Calculated properties

Within PBEsol ΔSCF on r²SCAN+rVV10 geometries, a Si atom (in ClSi; bonded to Cl, and to 2 Ru of the surface) of reacted Si2Cl6 (split into Cl3Si2 (on Ru) and 3 × Cl (on Al and Ru)) on clean RuAl(110) (coverage 1.00 × 10¹⁴ cm⁻²) (remark: not checked against measurements; other products may be lower) is found to have a core-level Si 2p3/2 binding-energy shift (relative to Si bonded to 3 Cl and Si in gaseous Si2Cl6, after adding the adsorbate-free surface's work function) of -3.99 eV. Within DFT (LDA), tetragonal P42/nmc Hf0.5Zr0.5O2 with Lu substituting 12.5% of the cation sites and charge-compensating vacancies on 3.12% of the O sites (fully relaxed, single Hf14Zr14Lu4O62 SQS) (remark: the same calculation in r2SCAN+rVV10 missed its lab check) is found to have an energy relative to the polar Pca21 phase of -24.4 meV per formula unit. Within r²SCAN with semicore states, an O atom (bonded to 1 In and 2 Ga at 1.85 to 2.19 Å) in a-InGaZnO4 (low density, 5.53 g/cc) (pristine, quenched model 1) (remark: such values missed their lab check; a learned potential made the glass) is found to have a quadrupole coupling C_Q of ¹⁷O of 6.95 MHz. the reaction NHNH* → 2 NH* on Mo(321) was studied in rev-vdW-DF2 (remark: not checked against measurements), where its reaction energy (each species adsorbed separately) equals -2.38 eV. thermal ALD of Ni2Si on Ni-terminated δ-Ni2Si(100) (axes b < a < c) from Ni(dmap)2, then SiCl4, then H2 (doses: 10 Pa for 2 s then 100 Pa for 10 s then 100 Pa for 10 s, with 5 s purges, dmap: 1-dimethylamino-2-propoxide) was studied in a mean-field microkinetic model on r²SCAN+rVV10//rev-vdW-DF2 (worse than guessing on published processes) (remark: this model missed its lab check; growth from the precursor alone may be false; the model has no sink for the precursor's carbon, so any that stays limits growth; self-limited growth), where its net Ni growth per cycle (300 °C) equals 3.9 atoms/nm² and its net Si growth per cycle (300 °C) equals 1.7 atoms/nm². The etch reaction PdCl2(s) + 2 CO(g) → PdCl2(CO)2(g) of PdCl2 bulk phase in Pnnm was studied in HSE06-D3(BJ)//r²SCAN+rVV10 (remark: only r2SCAN+rVV10 has a lab check's verdict), where its overall reaction energy per atom removed equals 0.03 eV. Li2BaSi in Pmmn (at the r2SCAN equilibrium geometry, lattice constants ordered a < c < b) was studied in HSE06 + Boltzmann transport with a constant mean free path (remark: the same calculation in r2SCAN missed its lab check; its Fermi surface is small, so slight doping could change this greatly; the mean Hall coefficient's sign depends on the scattering that is assumed; so anisotropic that a polycrystal's value can lie far from the mean), where its ordinary weak-field Hall coefficient at 295 K (negative if electron-like) (field along a) equals -207 ×10⁻¹⁰ m³/C, its ordinary weak-field Hall coefficient at 295 K (negative if electron-like) (field along b) equals -307 ×10⁻¹⁰ m³/C, its ordinary weak-field Hall coefficient at 295 K (negative if electron-like) (field along c) equals 667 ×10⁻¹⁰ m³/C and its ordinary weak-field Hall coefficient at 295 K (negative if electron-like) (averaged over directions) equals 50.9 ×10⁻¹⁰ m³/C. An O atom (bonded to 1 Ga and 3 Zn; 3.41 Å from the defect) at an O vacancy holding two H (charge +2; as one H on metal and a hydroxyl; the missing O was bonded to 1 Ga and 2 Zn; nearest metals Ga at 1.8 Å, Zn at 1.9 Å, Zn at 2.9 Å, Ga at 3.3 Å and Zn at 3.4 Å) in amorphous In-Ga-Zn-O (In:Ga:Zn = 1:1:4) was studied in HSE06 on r²SCAN geometries (remark: such values missed their lab check; a learned potential made the glass), where its quadrupole coupling C_Q of ¹⁷O equals 3.58 MHz. Within RPBE//rev-vdW-DF2, the reaction CH3CH(CH3)CH3* → CH3CH(CH2)CH3* + H* on Al-terminated Al3Ti(110) (remark: the reactant is unbound in this method, so this means little) is found to have an activation barrier from the adsorbed reactant of 1.89 eV. Within rev-vdW-DF2//r²SCAN+rVV10, the ligand transfer O* + Hhfac → O-H* + hfac*, which hands hfac to a top Si atom (originally bonded to 4 O) on amorphous SiO2 with 1.4 free OH per nm² (in-plane supercell area: 1.45 nm2) (remark: not checked against measurements; one patch of a glass that a learned potential made; other bonds change too; the site is in a strained three-membered ring; the surface is metastable, as it has a lower form) is found to have a reaction energy (from the separated reactants to the product) of -1.12 eV. an interstitial Zn atom in amorphous hydrogenated silicon nitride, a-SiN:H, containing 20 at.% H (total cell charge +2, mean over cells of the lowest-energy site) was studied in DFT-r2SCAN (remark: the glass is a bond-switching model; the guest binds to a flaw of the glass in some cells), where its Bader charge of Zn equals 1.17 e and its net spin moment equals 0 μB. Within HSE06 on r²SCAN geometries, atomic Ca incorporated interstitially in a-C:H ([H] = 36 at.%) (ensemble mean over amorphous models, lowest-energy site in each) (remark: not checked against measurements; the glass is a bond-switching model; charge or spin leaves the guest in some cells; an electronic state is unsure) is found to have a transition level above valence band (+1/0) of 1.93 eV. A substitutional technetium impurity at the gallium site in β-Ga2O3 (6-coordinate Ga site, mean Ga–O bond length 2.00 Å, spin-only moments 1 μB (charge +3) and 2 μB (charge +2), charge +3 in a higher-lying local minimum) was studied in DFT-r2SCAN (remark: one charge would lose its carrier to a band), where its mass-weighted displacement ΔQ between the charge states (+3/+2) equals 1.87 amu^½ Å and its largest displacement of an atom between the charge states (+3/+2) equals 0.12 Å. the aqueous conversion of [Ti(C6H4O2)2(H2O)2] (octahedral, singlet, ligand bound by 4 phenolic O) to [Ti(C6H4O2)(C6H5O2)(OH)(H2O)] (octahedral, singlet, ligand bound by 3 phenolic O and 1 phenolic OH, protonated at coordinated phenolic O) (balanced by liquid water; ligand, in any protonation state: catecholate) was studied in ωB97M-V/SMD//B3LYP-D4 with 12 explicit outer waters and a learned potential's vibrations (remark: not checked against measurements; unsure by about 10 kJ/mol), where its standard Gibbs energy change at 25 °C equals 20.0 kJ/mol. A Zn atom (neighbours O at 1.88, 1.96 and 1.98 Å; nearest metal Zn at 2.74 Å; 2.07 Å from the defect) at an O vacancy (charge +1; the missing O was bonded to 1 Ga and 2 Zn; nearest metals Ga at 1.8 Å, Zn at 2.1 Å, Zn at 2.3 Å, Zn at 3.2 Å and Ga at 3.4 Å) in non-crystalline Ga-Zn oxide of metal composition Ga:Zn = 1:2 was studied in HSE06 on r²SCAN geometries (remark: not checked against measurements; a learned potential made the glass; it may ionize in a larger cell; the isotropic part lacks core polarization; this form is never the stable one in HSE06), where its isotropic ⁶⁷Zn hyperfine coupling equals 96.0 MHz, its principal ⁶⁷Zn hyperfine value (smallest in size) equals 91.0 MHz, its principal ⁶⁷Zn hyperfine value (middle in size) equals 92.0 MHz and its principal ⁶⁷Zn hyperfine value (largest in size) equals 106 MHz. Within transition-state theory on RPBE//r²SCAN+rVV10, the etch step (*Si)2(*SiH)SiH + HCl(g) → (*Si)2SiHCl + *SiH2 (HCl breaking the Si-Si dimer bond; doped with As; As in place of a subsurface Si, two bonds from the site) on Si(100)-2×1 with the dangling bond of every dimer atom saturated by one H (lateral cell size: 1.18 nm²) (remark: r2SCAN+rVV10 missed its lab check on barriers; a state is metallic, and so sensitive to the k-mesh; for very heavy doping, and the dopant's effect is uncertain by about 0.1 eV) is found to have a log10 of the rate of crossing the barrier in s⁻¹ (from the gas at 1 Torr, per free site, 25 °C) of -17.6, a log10 of the rate of crossing the barrier in s⁻¹ (from the gas at 1 Torr, per free site, 250 °C) of -8.3 and a log10 of the rate of crossing the barrier in s⁻¹ (from the gas at 1 Torr, per free site, 600 °C) of -3.2. the reaction CHCHO* → C2H2* + O* on Co(0001) was studied in optB88-vdW//rev-vdW-DF2 (remark: not checked against measurements), where its reaction energy (each species adsorbed separately) equals -1.00 eV. the bimolecular gas-phase exchange Ti(CH3)Cl3 + BH3 → TiHCl3 + BH2CH3 was studied in transition-state theory with Eckart tunneling on PW6B95-D3(BJ)//ωB97X-D3(BJ) (remark: not checked against measurements; part of the path wasn't followed, so the barrier may be higher; overstated, as the saddle lies below the reactants; the pair may be trapped as a complex), where its log10 of the rate constant in cm³ molecule⁻¹ s⁻¹ (100 °C, high-pressure limit) equals -13.1, its log10 of the rate constant in cm³ molecule⁻¹ s⁻¹ (200 °C, high-pressure limit) equals -13.0, its log10 of the rate constant in cm³ molecule⁻¹ s⁻¹ (300 °C, high-pressure limit) equals -12.9 and its log10 of the rate constant in cm³ molecule⁻¹ s⁻¹ (400 °C, high-pressure limit) equals -12.8. A Ga atom (bonded to 4 O; 3.89 Å from the defect) at an O vacancy (charge +2; the missing O was bonded to 1 Ga and 3 Zn; nearest metals Zn at 2.2 Å, Ga at 2.5 Å, Zn at 2.6 Å, Zn at 2.7 Å and Zn at 3.4 Å) in amorphous In-Ga-Zn-O (In:Ga:Zn = 1:3:6) was studied in LAK on r²SCAN geometries (remark: such values missed their lab check; a learned potential made the glass), where its quadrupole coupling C_Q of ⁷¹Ga equals 16.3 MHz. Within PBEsol + non-self-consistent spin-orbit coupling on rescaled r²SCAN geometries, a freestanding 0.8-nm-diameter nanowire oriented along the [110] direction of IrAl in Pm-3m (16 atoms per unit cell, composition Al8Ir8) is found to have a density of states at the Fermi level of 0.337 states/(eV atom). A substitutional nickel impurity at the hafnium site in monoclinic HfO2 in P2_1/c (charge -2, spin 1, about C1 symmetry, nucleus: O with 2 Hf at 1.99 to 2.01 Å and 1 Ni at 2.05 Å, 2.05 Å from the atom with the most spin) was studied in r²SCAN on HSE06 geometries (remark: in a test radical the isotropic part was over 25% off the all-electron value), where its isotropic ¹⁷O hyperfine coupling a equals -21.9 MHz and its axial ¹⁷O hyperfine coupling b (A∥ = a + 2b) equals -6.40 MHz. Within rev-vdW-DF2, HI on the Co/Si-terminated (110) surface of CoSi2 (remark: this method missed its lab check on binding energies; some starts fell apart, so it may be short-lived) is found to have a harmonic free energy of adsorption at 10 Pa (200 °C) of 0.52 eV, a harmonic free energy of adsorption at 10 Pa (300 °C) of 0.73 eV and a harmonic free energy of adsorption at 10 Pa (400 °C) of 0.94 eV. Within r²SCAN with HSE06 band edges, a substitutional nickel impurity at the scandium site in ScAl7N8 in Cm (chemically ordered alloy) (remark: the carriers may be the host's own; a charge may not be stable; this method missed its lab check) is found to have a highest stable charge of 2 e. Within HSE06 on r²SCAN geometries, a Ga atom (neighbours O at 1.87, 1.88 and 1.88 Å; H at 1.66 Å; nearest metal Zn at 2.90 Å; 1.66 Å from the defect) at an O vacancy holding one H (charge 0; as H on metal; the missing O was bonded to 2 Ga and 1 Zn; nearest metals Ga at 1.7 Å, Ga at 2.1 Å, Zn at 2.2 Å, Ga at 3.1 Å and Ga at 3.3 Å) in non-crystalline Ga-Zn oxide of metal composition Ga:Zn = 2:1 (remark: not checked against measurements; a learned potential made the glass; it may ionize in a larger cell; this method's Ga and In couplings were 30 to 70% too small in two measured radicals; the isotropic part lacks core polarization; this form is never the stable one in HSE06) is found to have an isotropic ⁶⁹Ga hyperfine coupling of -51.2 MHz, a principal ⁶⁹Ga hyperfine value (smallest in size) of -44.2 MHz, a principal ⁶⁹Ga hyperfine value (middle in size) of -54.3 MHz and a principal ⁶⁹Ga hyperfine value (largest in size) of -55.3 MHz.